compound; space group; theory; spectral reflectance R(λ) at 450 nm [%]; spectral reflectance R(λ) at 550 nm [%]; spectral reflectance R(λ) at 633 nm [%]; spectral reflectance R(λ) at 650 nm [%]
Mn4 P2 Zr1; P4_2/mnm; r2SCAN; 50; 52; 54; 55
Pd2 Rh1 Zr1; P4/mmm; r2SCAN; 65; 60; 57; 56
Cu1 Nb2 S4; P3m1; r2SCAN+rVV10; 39; 36; 37; 36
Sc2Rh5GaB2; P4/mbm; r2SCAN; 44; 49; 49; 50
V3Cr2Al; P4/mmm; r2SCAN; 57; 56; 53; 53
AgAu4Bi; F-43m; r2SCAN; 46; 55; 54; 54
Cu1 Rh4 Y5; P4/mmm; r2SCAN; 35; 43; 58; 60
In2 La1 Pd4 Y1; P-6m2; r2SCAN; 38; 32; 60; 64